Simulation summary

crystal  symmetry  functional  result
NaCrCl3  P21/c  r2SCAN+rVV10  maximum local magnetic moment 3.45 Bohr magnetons; magnetization 0.44 T; energy gain of the FM state over the most stable alternative spin configuration 8 meV per magnetic atom
TlLaSe2  R-3m  r2SCAN+rVV10  D_calc 6.57 g/cm^3; decomposition energy (negative if stable) -4 meV per atom; atomisation energy per atom 4.64 eV/atom